KBa<sub>3</sub>Ag<sub>4</sub> (Pmm2) by r2SCAN+rVV10 → total magnetic moment per atom 0.00 Bohr magnetons per atom